indium chromium sulfide (In3CrS6) (R3) | DFT-r2SCAN | electric field gradient Vzz at Cr: -0.047 ×10²¹ V/m² | Cr-site field-gradient asymmetry parameter: 0.80 | magnitude of the Cr quadrupole coupling constant: 0.169 MHz | frequency of the uppermost Cr NQR line: 0.093 MHz
RbC6O2Br4 (P2_12_12_1) | DFT-r2SCAN | electric field gradient Vzz at Rb: 6.00 ×10²¹ V/m² | Rb-site field-gradient asymmetry parameter: 0.44 | magnitude of the Rb quadrupole coupling constant: 19.4 MHz | frequency of the uppermost Rb NQR line: 10.0 MHz
Sc8Ni2Au (C2/m) | DFT-r2SCAN | electric field gradient Vzz at Ni: -4.05 ×10²¹ V/m² | Ni-site field-gradient asymmetry parameter: 0.37 | magnitude of the Ni quadrupole coupling constant: 15.9 MHz | frequency of the uppermost Ni NQR line: 8.12 MHz
intermetallic ScMnCu4In2 (P4/mmm) | DFT-r2SCAN | electric field gradient Vzz at Sc: -0.80 ×10²¹ V/m² | Sc-site field-gradient asymmetry parameter: 0.00 | magnitude of the Sc quadrupole coupling constant: 4.24 MHz | frequency of the uppermost Sc NQR line: 0.908 MHz | electric field gradient Vzz at Mn: 0.85 ×10²¹ V/m² | Mn-site field-gradient asymmetry parameter: 0.00
double perovskite barium erbium niobate | DFT-r2SCAN | electric field gradient Vzz at Ba: 0.00 ×10²¹ V/m² | electric field gradient Vzz at Er: 0.00 ×10²¹ V/m² | electric field gradient Vzz at Nb: 0.00 ×10²¹ V/m² | electric field gradient Vzz at O: -1.05 ×10²¹ V/m² | O-site field-gradient asymmetry parameter: 0.00 | magnitude of the O quadrupole coupling constant: 0.649 MHz
intermetallic Y2Ni4Ga3 (Cmce) | DFT-r2SCAN | electric field gradient Vzz at Y: 4.11 ×10²¹ V/m² | Y-site field-gradient asymmetry parameter: 0.38
LaPd2GaSi (P4/nmm) | DFT-r2SCAN | electric field gradient Vzz at La: 6.24 ×10²¹ V/m² | La-site field-gradient asymmetry parameter: 0.00 | magnitude of the La quadrupole coupling constant: 31.1 MHz | frequency of the uppermost La NQR line: 6.66 MHz | electric field gradient Vzz at Ga: -3.09 ×10²¹ V/m² | Ga-site field-gradient asymmetry parameter: 0.00
CPO2NF2 (I-4) | r²SCAN+rVV10 | electric field gradient Vzz at C: -3.88 ×10²¹ V/m² | C-site field-gradient asymmetry parameter: 0.21 | electric field gradient Vzz at P: -7.11 ×10²¹ V/m² | P-site field-gradient asymmetry parameter: 0.54 | electric field gradient Vzz at N: 6.16 ×10²¹ V/m² | N-site field-gradient asymmetry parameter: 0.31
copper palladium rhodium oxide (CuPdRh2O6) (Cmmm) | r²SCAN+U | electric field gradient Vzz at Cu: -14.3 ×10²¹ V/m² | Cu-site field-gradient asymmetry parameter: 0.02 | magnitude of the Cu quadrupole coupling constant: 76.2 MHz | frequency of the uppermost Cu NQR line: 38.1 MHz | electric field gradient Vzz at Rh: 11.8 ×10²¹ V/m² | Rh-site field-gradient asymmetry parameter: 0.06
barium calcium scandium fluoride (BaCaSc2F10) (I4/mmm) | DFT-r2SCAN | electric field gradient Vzz at Ba: -1.15 ×10²¹ V/m² | Ba-site field-gradient asymmetry parameter: 0.00 | magnitude of the Ba quadrupole coupling constant: 6.56 MHz | frequency of the uppermost Ba NQR line: 3.28 MHz | electric field gradient Vzz at Ca: 0.37 ×10²¹ V/m² | Ca-site field-gradient asymmetry parameter: 0.00
Cu2MgSiSe3S (Cm) | DFT-r2SCAN | electric field gradient Vzz at Cu: -1.39 ×10²¹ V/m² | Cu-site field-gradient asymmetry parameter: 0.53 | magnitude of the Cu quadrupole coupling constant: 7.37 MHz | frequency of the uppermost Cu NQR line: 3.85 MHz | electric field gradient Vzz at Mg: 1.17 ×10²¹ V/m² | Mg-site field-gradient asymmetry parameter: 0.25
rubidium lanthanum neptunium selenide (Rb4La3NpSe8) (R-3m) | r²SCAN+rVV10 | electric field gradient Vzz at La: 4.54 ×10²¹ V/m² | La-site field-gradient asymmetry parameter: 0.15 | magnitude of the La quadrupole coupling constant: 22.6 MHz | frequency of the uppermost La NQR line: 4.84 MHz